formula; space group; case; method; remark; result
dissociation of adsorbed CHCHCHCHCHCC into adsorbed CCHCHCHCHCC and H on Mo(110); -; -; harmonic transition-state theory on optB88-vdW//rev-vdW-DF2; the same calculation in rev-vdW-DF2 missed its lab check on barriers; "log10 of the forward rate coefficient in s⁻¹ at 200 °C 8.0; log10 of the forward rate coefficient in s⁻¹ at 300 °C 8.9; log10 of the forward rate coefficient in s⁻¹ at 400 °C 9.5; log10 of the reverse reaction rate per site in s⁻¹ at unit coverages and 300 °C 5.5"
diamond cubic silicon; Fd-3m, cubic; substitutional S impurity next to a substitutional N impurity (S_{Si}–N_{Si}), charge +1, atom: N with 3 Si at 1.83 to 1.84 Å, part of the defect; PBEsol ΔSCF on r2SCAN geometries; "such values missed their lab check; one k-point can split like atoms by about 0.3 eV"; N 1s binding energy minus that of nitrogen substituting for silicon in charge state -1 0.74 eV
amorphous InGaZnO4 of low density (5.53 g/cm³); -; "In atom (with a share of the trapped electrons; neighbours O at 2.09, 2.12, 2.14 and 2.23 Å; nearest metal In at 2.77 Å; 5.63 Å from the defect) at interstitial H (charge -1; as a hydroxyl; nearest metals Zn at 2.4 Å, Zn at 2.4 Å, Ga at 2.5 Å, In at 2.9 Å and Ga at 2.9 Å)"; HSE06 on r2SCAN geometries; "such values missed their lab check, which had only other elements; a learned potential made the glass; metals trap two of the electrons, and in HSE06 such forms are almost never as stable as charge +1; includes a lasting rearrangement of the glass"; "¹¹⁵In quadrupolar coupling constant C_Q 416 MHz; η (EFG) 0.29"
clean (111) surface of platinum; -; bis(dimethylamino)dimethylsilane adsorbed, 1.07 nm² cell; RPBE//r2SCAN+rVV10; "not checked against measurements; its electronic state is in doubt"; molecular adsorption energy (negative if bound) 0.90 eV
β-brass (CuZn); Pm-3m; -; PBEsol; not checked against measurements; "electron-phonon coupling constant λ 0.310; transport lambda from the Eliashberg transport spectral function, 2∫α²_trF(ω)/ω dω 0.351; logarithmic average phonon frequency ω_log 11.7 meV"
reaction Ru(acac)3* → Ru(CH3C(O)CHC(CH2)O)(acac)2* + H* on Ru(0001) precovered with 5.0 O per nm²; -; 1.59 nm² cell, acac: acetylacetonate; harmonic transition-state theory on r2SCAN+rVV10//rev-vdW-DF2; "the same calculation in rev-vdW-DF2 missed its lab check on clean surfaces' barriers; may be too fast, as any rise to the separated fragments isn't counted"; "log10 of the forward rate coefficient in s⁻¹ at 200 °C 11.9; log10 of the forward rate coefficient in s⁻¹ at 300 °C 12.0; log10 of the forward rate coefficient in s⁻¹ at 400 °C 12.1"
SiO2 (amorphous, OH surface density 4.1/nm²); -; "etch step (*O)SiF3 + CH3F(g) → *OCH3 + SiF4(g) (CH3F breaking the last Si-O back bond; once the site has reacted with 2 HF), at the Si that starts bonded to F at 1.56, F at 1.57, F at 1.57 and O at 1.60 Å, whose 1.60 Å bond breaks, 1.45 nm² cell"; transition-state theory on r2SCAN+rVV10; "this method missed its lab check on barriers; one patch of a glass that a learned potential made; one site of one small amorphous model; the surface is metastable, as it has a lower form"; "log base 10 of the number of barrier crossings per second per open site from the gas at 25 °C and 1 Torr -28.8; log base 10 of the number of barrier crossings per second per open site from the gas at 250 °C and 1 Torr -15.7; log base 10 of the number of barrier crossings per second per open site from the gas at 600 °C and 1 Torr -8.6; log base 10 of the per-second reaction rate constant of the adsorbed species at 25 °C -25.0; log base 10 of the per-second reaction rate constant of the adsorbed species at 250 °C -9.5; log base 10 of the per-second reaction rate constant of the adsorbed species at 600 °C -1.2"
bare Ge(100), with buckled dimers (p(2×2)); -; reaction AsH3 → AsH2* + H*, 1.28 nm² cell; r2SCAN+rVV10; -; "dTS(As–Ge) of the bond formed in the reaction 2.46 Å; dTS(H–Ge) of the bond formed in the reaction 1.89 Å; As–H separation at the saddle point for the bond that breaks 1.79 Å; lower bound on the imaginary frequency of the transition state 792 cm-1; zero-point energy correction to the transition-state energy relative to the separated reactants -0.05 eV"
elementary step SiHF* → SiH* + F* on the Ni-terminated (100) surface of δ-Ni2Si (axes b < a < c); -; -; r2SCAN+rVV10//rev-vdW-DF2; the same calculation in rev-vdW-DF2 missed its lab check; barrier height from the adsorbed reactant to the transition state 1.45 eV
hydroxylated anatase TiO2(001) with 4.7 μ1-OH per nm²; -; etch step *Ti + *OH + HF(g) + H2O(g) → *Ti-F + H2O(g) + H2O(g) (HF turning OH into H2O, with H2O as the proton's relay), 1.28 nm² cell; RPBE//r2SCAN+rVV10; "not checked against measurements; other bonds change too"; "reverse activation barrier relative to the adsorbed products 0.44 eV; overall barrier height with desorption, max(Ej − Ei) for state j after state i 0.89 eV"
hydroxylated (0001) surface of wurtzite ZnO with 5.6 bridging OH groups per nm²; -; "surface O atom (bonded to H and 2 Zn; accepting an H bond from O, donating an H bond to O; 0.3 Å above the adsorbate-free surface's top heavy atom) beside reacted acetic acid (split into C2H3O2 (on Zn) and H (on O)), coverage 0.92 per nm²"; r2SCAN+rVV10; "the slab has an unscreened polarization field; other products may be lower"; "O–H bond length 0.96 Å; shortest O-Zn bond distance 2.07 Å; longest O-Zn bond distance 2.09 Å; H···acceptor distance of the hydrogen bond donated to O 2.19 Å; H···A hydrogen-bond length (accepted from O) 1.79 Å"
orthorhombic PtSi; Pnma; r2SCAN structure, axes b < a < c; r2SCAN + spin-orbit coupling + Boltzmann transport with a constant relaxation time; "the same calculation in r2SCAN missed its lab check on Hall coefficients for a constant mean free path; the lattice has imaginary phonons at 295 K in one or more functionals; the mean Hall coefficient's sign depends on the scattering that is assumed"; "normal Hall coefficient at 295 K (low field along a, negative for n-type conduction) 2.66 ×10⁻¹⁰ m³/C; low-field ordinary Hall constant at 295 K for a field applied along the b direction (positive if hole-like) -3.75 ×10⁻¹⁰ m³/C; weak-field ordinary Hall constant at 295 K for a c-axis field (positive if hole-like) 3.25 ×10⁻¹⁰ m³/C; ordinary RH at 295 K (low-field limit, directional average, negative if electron-like) 0.720 ×10⁻¹⁰ m³/C"
reaction C2H2* → 2 CH* on Si-terminated C54-TiSi2(111); -; -; harmonic transition-state theory on r2SCAN+rVV10//rev-vdW-DF2; the same calculation in rev-vdW-DF2 missed its lab check on barriers; "log10 of the forward rate coefficient in s⁻¹ at 200 °C 0.2; log10 of the forward rate coefficient in s⁻¹ at 300 °C 2.5; log10 of the forward rate coefficient in s⁻¹ at 400 °C 4.1; log10 of the reverse reaction rate per site in s⁻¹ at unit coverages and 300 °C 3.0; log10 of the reaction probability per incident gas molecule at 300 °C 0.0"
gaseous InC6H16NO, the monomer of In2(dmae)2(Me)4; -; from the crystal with space group Pccn, 4 formula units per primitive cell; rev-vdW-DF2; -; molecular dipole moment 4.40 D
clean (111) surface of copper; -; "RuO4 adsorbed on a full inhibitor layer of acetic acid (bound by AcOH → C2H3O2* + ½ H2; 6.7 per nm²), less one molecule per cell,, 1.48 nm² cell"; transition-state theory on r2SCAN+rVV10; "not checked against measurements; the inhibitors move aside, over an unknown barrier; with estimated vibrations"; "Arrhenius parameter Ea of molecular desorption at 250 °C 2.44 eV; log10(A_des / s⁻¹) for molecular desorption at 250 °C 17.0; log10[k_des,mol (s⁻¹)] at 150 °C -12.0; log10[k_des,mol (s⁻¹)] at 250 °C -6.5; log10[k_des,mol (s⁻¹)] at 350 °C -2.7"
MoOCl4 adsorbate on a tetragonal MoSi2(112) slab with Si termination and a pre-existing Si adlayer of 16.9 atoms/nm²; -; 1.24 nm² cell; rev-vdW-DF2; "the surface itself rearranges; the layer rearranges into a lower form than its reference; the layer has a lower arrangement that the search missed"; "nearest-neighbour Mo_ads–Si_surf distance 2.55 Å; nearest-neighbour Cl_ads–Si_surf distance 2.54 Å; nearest-neighbour O_ads–Si_surf distance 1.69 Å; max. Mo-Cl bond length (adsorbate) 2.49 Å; d(Mo–O) in the adsorbate 1.86 Å"
hydroxylated monoclinic HfO2(-111), with 2.3 terminal OH and 2.3 bridging OH per nm²; -; "Cl atom (bonded to Si, and to Hf of the surface; Cl-Si 2.32 Å, Cl-surface Hf 2.68 Å) of intact adsorbed Si(nPr)Cl3, coverage 0.76 per nm²"; PBEsol ΔSCF on r2SCAN+rVV10 geometries; "its lab check passed, but had no case like this; at best metastable, as a reacted form is lower"; Cl 2p3/2 core ionization energy (relative to the vacuum level of the surface with no adsorbate, calibrated using one experimental peak) 203.92 eV
intermediate in the aqueous cleavage of the Si-H bond of SiH(SiH3)2-H (a cluster model of silicon) by HF2⁻; -; "1 further explicit water, etchant at 1 mol/L, associative path; at this point: adduct"; ωB97M-V/SMD//B3LYP-D4; -; "WBI of the Si–H bond to the leaving group 0.93; intrinsic atomic orbital partial charge on the central silicon atom 0.37 e; net atomic charge of the leaving H from IAO population analysis -0.15 e; bond order (Wiberg) of the new Si–F linkage 0.22"
aqueous cleavage of the Si-Ge bond of Si(OSiH3)2(GeH3)-GeH3 (a cluster model of SiGe under its native oxide) by F⁻; -; 3 further explicit waters, etchant at 1 mol/L, associative path; r2SCAN-D4/SMD//B3LYP-D4; "this method missed its lab check; in ωB97M-V/SMD it lies below a neighboring minimum, so is no barrier from that side"; "Gibbs free energy of the first transition state (Si-F bond formation) relative to the separated reactants at 25 °C 32.5 kJ/mol; TS3 free energy referenced to the free reactants (Si-O bond making, 25 °C) 36.4 kJ/mol; Gibbs free energy of the fourth transition state (H transfer) relative to the separated reactants at 25 °C 20.5 kJ/mol"
slab model of the orthorhombic Pbcn Hf0.5Zr0.5O2 (011) surface (free-standing, 3 cation layers); -; indexed on a 4.9 × 5.7 × 5.2 Å cell, Hf and Zr in alternate planes, bare; r2SCAN+rVV10; "not checked against measurements; it may have no barrier to the lower form; only metastable"; "mean bond length of oxygen with 2 cation neighbours on the face of higher vacuum level E_vac 1.98 Å; average Bader charge of 2-fold cation-coordinated oxygen at the higher-vacuum-level surface -1.26 e; mean bond length of oxygen with 3 cation neighbours on the face of higher vacuum level E_vac 2.13 Å; average Bader charge of 3-fold cation-coordinated oxygen at the higher-vacuum-level surface -1.31 e"
BaRu2P2; I4/mmm, tetragonal; r2SCAN structure; r2SCAN + Boltzmann transport with a constant mean free path; this method missed its lab check; "apparent carrier concentration from the magnitude of the mean Hall coefficient at 295 K 2.81 ×10²² cm⁻³; μH(295 K) per nm of mean free path 0.944 cm2/V·s"
SiBr3N(CH3)2(ads) → N(CH3)2(ads) + SiBr3(ads) on TiSi(210) (Si termination, cell axes b < c < a); -; -; RPBE//rev-vdW-DF2; the reactant is unbound in this method, so this means little; barrier height from the adsorbed reactant to the transition state 1.53 eV
amorphous InGaZnO_x (In/Ga/Zn molar ratio 5/1/6); -; "Ga atom (bonded to 4 O; 3.94 Å from the defect) at an O vacancy (charge +2; the missing O was bonded to 2 In and 1 Ga; nearest metals In at 2.2 Å, Ga at 2.5 Å, Zn at 3.2 Å, Zn at 3.3 Å and In at 3.3 Å)"; r2SCAN; "not checked against measurements; a learned potential made the glass; includes a lasting rearrangement of the glass; without the cell's charged background, about 0.2 eV higher per unit of positive charge; with the core hole its sign may differ"; "initial-state contribution to the Ga 1s binding energy shift from the average over Ga atoms in the defect-free film -0.04 eV; Ga 1s binding energy shift in the initial-state approximation, relative to the same atom without the defect -0.25 eV"
wurtzite AlN doped with 16.7% La on the cation sites; -; (0001) film at +3% biaxial strain, one quasi-random Al40La8N48 cell; r2SCAN+rVV10; -; "crystallographic density 4.026 g/cc; effective IR-active phonon frequency for E ⊥ c 484 cm-1; effective frequency of polar phonons polarised along c 458 cm-1"